Calculated properties

[DD-PBE0 on HSE06 geometries] baddeleyite (ZrO2), O vacancy (VO), charge -1, spin 1/2, on the O site with 4 Zr at a mean 2.21 Å, about C1 symmetry, nucleus: Zr with 6 O at 2.03 to 2.32 Å, 3.31 Å from the atom with the most spin (remark: hardly checked against measurements for such a metal; the orbital term is left out, and may be large; the isotropic part lacks core polarization): anisotropic component (A∥ − A_iso)/2 of the ⁹¹Zr hyperfine tensor = 3.48 MHz
[PBEsol on HSE06 geometries] monoclinic HfZrO4 (Pc), F–H defect pair (F_O–H_i), polar orthorhombic phase, Hf and Zr in alternate (001) planes, charge +1, spin 1/2, on the O site with 1 Hf and 2 Zr at a mean 2.11 Å, about C1 symmetry, nucleus: Zr with 7 O at 2.07 to 2.21 Å, 3.34 Å from the atom with the most spin (remark: hardly checked against measurements for such a metal; this charge is never the stable one; the orbital term is left out, and may be large; the isotropic part lacks core polarization): anisotropic component (A∥ − A_iso)/2 of the ⁹¹Zr hyperfine tensor = -3.91 MHz